Simulation summary

| Crystal | Space group | Case | Functional | Remark | Density of states within about 0.4 eV of the Fermi level [states/eV per atom] |
|---|---|---|---|---|---|
| Sc2Rh4Ni2BC | P4/mmm | 1 + 1 superlattice | AM05 | doubtful: the average over energy may be far from the value at the Fermi level itself, and can even change the other way | 0.496 |
| Mg4Ru2CuAg | P4/mmm, #123 | (3+3) SL | PBEsol | - | 0.499 |